one Fe atom on suspended single-layer 1H-WS2 with one O substituting for S on the upper side
functional: rev-vdW-DF2 on r2SCAN+rVV10 geometries
remark: not checked against measurements; assumes that the spin changes freely
activation energy for passing through the sheet from above, starting from the landing site: 2.77 eV
through-sheet diffusion barrier from below, starting at the landing site: 3.25 eV